Crystal, Space group, Functional, Lowest Γ-point phonon frequency excluding acoustic modes (imaginary reported as negative) [cm-1]
NiAg6Al, P4/mmm, MACE-MPA-0 (machine-learned potential), 75.94
Rb1 S2 V1, #166, PBEsol, 89.58